crystal & space group & case & theory & nearest-neighbor Pd-As distance (charge state +2) [Å] & nearest-neighbor Pd-As distance (charge state +1) [Å] & nearest-neighbor Pd-As distance (charge state 0) [Å] \\
\hline
GeAsSe & Pnna & interstitial palladium atom (Pd$_{i}$) & r²SCAN+rVV10 & 2.39 & 2.40 & 2.39 \\